SVO4F in Pnma; PBE+U; average volume per atom 12.9 Å3/atom
GaAlO$_3$ in Cm, monoclinic, -0.75% biaxial strain in the (001) plane; PET-OMat-S (machine-learned potential); strain energy per atom 1.270 meV per atom; avg. in-plane stress (+ = tension) -2.637 GPa